r2SCAN+rVV10 gives a slab model of the orthorhombic Pca21 HfO2 (001) surface (free-standing, 6 cation layers) (P ∥ c, F⁻(ads) on the P+ face and H⁺(ads) on the P− face, 1 of each per 26 Å² cell) (remark: not checked against measurements) a (d_1,2 − d_bulk)/d_bulk for cation planes numbered from the +P face of -5.5 %, a (d_2,3 − d_bulk)/d_bulk for cation planes numbered from the +P face of -0.8 %, a (d_3,4 − d_bulk)/d_bulk for cation planes numbered from the +P face of -0.6 %, a (d_4,5 − d_bulk)/d_bulk for cation planes numbered from the +P face of 0.4 % and a (d_5,6 − d_bulk)/d_bulk for cation planes numbered from the +P face of -1.3 %.

ωB97M-V/SMD//B3LYP-D4 predicts that Si-O cleavage by aqueous HF/HCl in a Si(OSiH3)3-OH cluster representing SiO2 (associative mechanism, 3 additional explicit waters, preformed etchant complex at 1 mol/L) (remark: this method missed its lab check) has a G(TS5, Si–O cleavage) − G(separated reactants) at 25 °C of 33.1 kJ/mol and a Gibbs free energy of the product complex relative to the separated reactants at 25 °C of -2.0 kJ/mol.

scalar-relativistic ωB97M-V gives an isolated pair of neutral Ag and Cd atoms (lowest electronic state found, relative to the separate atoms) (remark: not checked against measurements) a potential energy of interaction with the atoms 0.8 Å apart of 624.3 eV, a potential energy of interaction with the atoms 0.9 Å apart of 391.9 eV, a potential energy of interaction with the atoms 1 Å apart of 254.2 eV, a potential energy of interaction with the atoms 1.1 Å apart of 166.5 eV, a potential energy of interaction with the atoms 1.2 Å apart of 110.8 eV and a potential energy of interaction with the atoms 1.3 Å apart of 73.55 eV.

rev-vdW-DF2 gives the reaction HCOOH* → HCO* + OH* on Ru(0001) precovered with 1.3 PhEt per nm² (1.59 nm² cell, PhEt: ethylbenzene) (remark: this method missed its lab check on clean surfaces' barriers) an energy barrier for the surface reaction from the adsorbed initial state of 0.18 eV.

r2SCAN+rVV10//rev-vdW-DF2 predicts that the step in which adsorbed MoO2(CH3)Cl and adsorbed H react to give adsorbed MoO2Cl and adsorbed CH4 on Mo(111) (remark: this method puts whole depositions too far uphill) has a reaction energy with each species adsorbed separately of 0.11 eV.

rev-vdW-DF2 predicts that C2H2/PtSi(011), Si-terminated, axes b < a < c (remark: this method missed its lab check on binding energies) has a harmonic free energy of adsorption at 10 Pa and 200 °C of -1.02 eV, a harmonic free energy of adsorption at 10 Pa and 300 °C of -0.77 eV and a harmonic free energy of adsorption at 10 Pa and 400 °C of -0.52 eV.

DD-PBE0 gives an O vacancy in amorphous In-Ga-Zn oxide (In:Ga:Zn = 3:1:2) (remark: a learned potential made the glass; may be too deep; leaves out levels buried in the valence band; some of its traps are shallow in r2SCAN, and may ionise in a larger cell) a σ of the occupied KS defect level over sites, charge 0 of 0.42 eV.

CCSD(T)//ωB97X-D3(BJ) gives the O⁻ + CrF2⁺ ion-pair channel of gas-phase CrOF2 under electron impact (remark: not checked against measurements; some of this molecule's thresholds have a large triples correction) a thermochemical threshold at 0 K of 13.59 eV.

optB88-vdW//rev-vdW-DF2 gives the elementary step Co(CO)2* → Co(CO)* + CO* on CoSi(100) with mixed Co/Si termination (remark: the same calculation in rev-vdW-DF2 missed its lab check; no saddle was found on the path) an E_max(proposed path) − E(adsorbed reactant) of 0.35 eV.

PBEsol ΔSCF on r2SCAN+rVV10 geometries gives a C atom (in C3H5O2; bonded to 2 H and 2 C) of reacted EtCOOH (split into C3H5O2 (on Ta) and H (on Ta)) on clean c-TaN(100) with a distorted structure (adsorption density 0.65 nm⁻²) (remark: its lab check passed, but had no case like this; the thin slab distorts; the surface is metastable, as it has a lower form; the slab is probably too thin, so it may be 0.4 eV off; other products may be lower; the hole is probably overscreened in this small cell) a C 1s BE (vs. E_F, one-point calibration to experiment) of 286.26 eV.

r2SCAN+rVV10 predicts that polar orthorhombic (Pca21) HfO2 with Te on 3.12% of the cation sites (no applied stress, one quasirandom Hf31TeO64 supercell, single-domain homogeneous reversal, Pbcm-mediated, O crossing from one side of the cation planes to the other) has a V/N_cation at the transition state of 32.55 Å3 and a theoretical bandgap (at the transition state) of 3.91 eV.

r2SCAN+rVV10 gives tetragonal P42/nmc ZrO2 with Sc and Mo substituting 6.25% and 3.12% of the cations, respectively (stress-free, Zr29Sc2MoO64 SQS supercell, one configuration) a mean q_B(Sc) of 2.14 e, a mean q_B(Zr) of 2.70 e, a mean q_B(Mo) of 2.81 e and a mean q_B(O) of -1.33 e.